## gaseous MnCp(CO)2(NCMe)⁺, doublet, cation of: (acetonitrile)dicarbonyl(cyclopentadienyl)manganese
r2SCAN-D4//ωB97X-D3(BJ) results
electronic spin-state splitting E(S=5/2) − E(S=1/2): 1.58 eV